Simulation summary

With DFT-PBEsol, we obtain for monoclinic Sn2PN3 (P21) a mean atomic volume of 13.6 Å^3/atom.
Calculations on monoclinic In2BiSbS4 (P2/m) with DFT-PBEsol yield a mean atomic volume of 24.7 Å^3/atom.